Calculated properties

Q: What does r²SCAN-D4//ωB97X-D3(BJ) give for MoF5(hmds)(g) → MoF5(g) + hmds(g) (hmds: bis(trimethylsilyl)amido) (remark: not checked against measurements)?
A: The energy required to break the bond at T = 0 K is 2.67 eV.

Q: What does r²SCAN-D4//ωB97X-D3(BJ) give for the gas-phase dissociation V(NtBu)Br3 → V(NtBu)Br2 + Br (remark: not checked against measurements; the double hybrid and the other functionals disagree)?
A: The energy required to break the bond at T = 0 K is 3.22 eV.

Q: What does B2GP-PLYP-D3(BJ)//ωB97X-D3(BJ) give for the gas-phase dissociation Co(CO)2(NO)(NMe3) → Co(CO)2(NMe3) + NO (remark: not checked against measurements; spin-contaminated)?
A: The energy required to break the bond at T = 0 K is 2.21 eV.

Q: What does B2GP-PLYP-D3(BJ)//ωB97X-D3(BJ) give for the gas-phase dissociation Nb(O)HEt2 → Nb(O)HEt + C2H5 (remark: not checked against measurements)?
A: The energy required to break the bond at T = 0 K is 2.86 eV.

Task: estimate the r²SCAN-D4//ωB97X-D3(BJ) result for the gas-phase dissociation Co(CO)2(NO)(SMe2) → Co(CO)2(SMe2) + NO (remark: not checked against measurements).
Answer: energy required to break the bond at T = 0 K 2.52 eV

Q: What does PBE0-D3(BJ)//ωB97X-D3(BJ) give for the gas-phase dissociation La(SiMe3)Cl2 → La(SiMe3)Cl + Cl (remark: not checked against measurements)?
A: The energy required to break the bond at T = 0 K is 5.39 eV.

Q: What does PBE0-D3(BJ)//ωB97X-D3(BJ) give for the gas-phase dissociation Ni(dmae)2 → Ni(dmae) + dmae (dmae: 2-dimethylaminoethoxo) (remark: not checked against measurements; the double hybrid and the other functionals disagree)?
A: The energy required to break the bond at T = 0 K is 4.19 eV.

Task: estimate the CCSD(T)//ωB97X-D3(BJ) result for the gas-phase dissociation SiMe3(NEtMe) → SiMe3 + NEtMe (remark: not checked against measurements).
Answer: energy required to break the bond at T = 0 K 4.10 eV

Task: estimate the r²SCAN-D4//ωB97X-D3(BJ) result for the gas-phase dissociation P(NH2)(NHtBu)2 → P(NH2)(NHtBu) + NHtBu (remark: not checked against measurements).
Answer: energy required to break the bond at T = 0 K 2.94 eV

Task: estimate the PBE0-D3(BJ)//ωB97X-D3(BJ) result for the gas-phase dissociation WCl5(NHtBu) → WCl5 + NHtBu (remark: not checked against measurements).
Answer: energy required to break the bond at T = 0 K 2.16 eV

Q: What does ωB97M-V//ωB97X-D3(BJ) give for the gas-phase dissociation TiCl3(dmp) → TiCl2(dmp) + Cl (dmp: 3-dimethylaminopropyl) (remark: not checked against measurements)?
A: The energy required to break the bond at T = 0 K is 3.44 eV.

Task: estimate the B2GP-PLYP-D3(BJ)//ωB97X-D3(BJ) result for the gas-phase dissociation NbF4(NEtMe) → NbF4 + NEtMe (remark: not checked against measurements).
Answer: energy required to break the bond at T = 0 K 3.24 eV

Task: estimate the ωB97M-V//ωB97X-D3(BJ) result for the gas-phase dissociation WCl5(OtBu) → WCl4(OtBu) + Cl (remark: not checked against measurements; far from the other functionals).
Answer: energy required to break the bond at T = 0 K 2.05 eV

Task: estimate the r²SCAN-D4//ωB97X-D3(BJ) result for the gas-phase dissociation Ti(OMe)4(NHMe2) → Ti(OMe)3(NHMe2) + OCH3 (remark: not checked against measurements).
Answer: energy required to break the bond at T = 0 K 4.03 eV

Q: What does ωB97M-V//ωB97X-D3(BJ) give for WCl5·NC5H5 → WCl5 + NC5H5 (gas phase) (py: pyridine) (remark: not checked against measurements)?
A: The energy required to break the bond at T = 0 K is 1.31 eV.

Task: estimate the CCSD(T)//ωB97X-D3(BJ) result for the gas-phase dissociation WCp2H2 → WCpH2 + Cp (remark: not checked against measurements; some of this molecule's thresholds have a large triples correction; a ground state's spin is unsure).
Answer: energy required to break the bond at T = 0 K 5.69 eV

Q: What does CCSD(T)//ωB97X-D3(BJ) give for the gas-phase dissociation CoCl2(NCMe) → CoCl2 + MeCN (NCMe: acetonitrile) (remark: not checked against measurements)?
A: The energy required to break the bond at T = 0 K is 0.93 eV.

Q: What does PBE0-D3(BJ)//ωB97X-D3(BJ) give for the gas-phase dissociation LaH(OEt)2 → LaH(OEt) + OEt (remark: not checked against measurements; a structure keeps a stray imaginary mode)?
A: The energy required to break the bond at T = 0 K is 4.55 eV.

Task: estimate the ωB97M-V//ωB97X-D3(BJ) result for the gas-phase dissociation PdCl2(tmeda) → PdCl2 + tmeda (tmeda: tetramethylethylenediamine) (remark: not checked against measurements).
Answer: energy required to break the bond at T = 0 K 3.20 eV

Q: What does ωB97M-V//ωB97X-D3(BJ) give for AsCl2(hmds)(g) → AsCl2(g) + hmds(g) (hmds: bis(trimethylsilyl)amido) (remark: not checked against measurements)?
A: The energy required to break the bond at T = 0 K is 3.20 eV.

Q: What does CCSD(T)//ωB97X-D3(BJ) give for the gas-phase dissociation Zr(iPr)Cl3 → Zr(iPr)Cl2 + Cl (remark: not checked against measurements)?
A: The energy required to break the bond at T = 0 K is 5.07 eV.

Task: estimate the r²SCAN-D4//ωB97X-D3(BJ) result for the gas-phase dissociation BH2(NiPr2) → BH(NiPr2) + H (remark: not checked against measurements).
Answer: energy required to break the bond at T = 0 K 4.27 eV

Task: estimate the ωB97M-V//ωB97X-D3(BJ) result for the gas-phase dissociation LaCl3(CO) → LaCl3 + CO (remark: not checked against measurements).
Answer: energy required to break the bond at T = 0 K 0.46 eV

Q: What does CCSD(T)//ωB97X-D3(BJ) give for the gas-phase dissociation Hnacnac → nacnac + H (parent molecule: N,N'-dimethyl-2,4-pentanediimine (enamine), nacnac: the neutral radical of the N,N'-dimethyl-2,4-pentanediiminato ligand) (remark: not checked against measurements)?
A: The energy required to break the bond at T = 0 K is 3.86 eV.

Q: What does ωB97M-V//ωB97X-D3(BJ) give for the gas-phase dissociation Cr(CO)4(CNMe) → Cr(CO)3(CNMe) + CO (CNMe: methyl isocyanide) (remark: not checked against measurements)?
A: The energy required to break the bond at T = 0 K is 1.53 eV.

Q: What does r²SCAN-D4//ωB97X-D3(BJ) give for the gas-phase dissociation CoCp(PF3) → CoCp + PF3 (remark: not checked against measurements)?
A: The energy required to break the bond at T = 0 K is 2.31 eV.

Task: estimate the PBE0-D3(BJ)//ωB97X-D3(BJ) result for the gas-phase dissociation SbCl3(NMe3) → SbCl2(NMe3) + Cl (remark: not checked against measurements).
Answer: energy required to break the bond at T = 0 K 3.48 eV

Task: estimate the B2GP-PLYP-D3(BJ)//ωB97X-D3(BJ) result for the reaction WCl5(NiPr2)(g) → WCl4(NiPr2)(g) + Cl(g) (remark: not checked against measurements).
Answer: energy required to break the bond at T = 0 K 2.12 eV

Task: estimate the CCSD(T)//ωB97X-D3(BJ) result for the gas-phase dissociation PtMe3(NH2) → PtMe3 + NH2 (remark: not checked against measurements).
Answer: energy required to break the bond at T = 0 K 2.66 eV

Q: What does B2GP-PLYP-D3(BJ)//ωB97X-D3(BJ) give for the gas-phase dissociation TiH(vinyl)3 → Ti(vinyl)3 + H (remark: not checked against measurements)?
A: The energy required to break the bond at T = 0 K is 2.60 eV.

Q: What does CCSD(T)//ωB97X-D3(BJ) give for the gas-phase dissociation Y(NH2)(OEt)2 → Y(NH2)(OEt) + OEt (remark: not checked against measurements; a structure keeps a stray imaginary mode)?
A: The energy required to break the bond at T = 0 K is 4.91 eV.

Q: What does B2GP-PLYP-D3(BJ)//ωB97X-D3(BJ) give for the gas-phase dissociation TiH(iPr)3 → Ti(iPr)3 + H (remark: not checked against measurements)?
A: The energy required to break the bond at T = 0 K is 2.96 eV.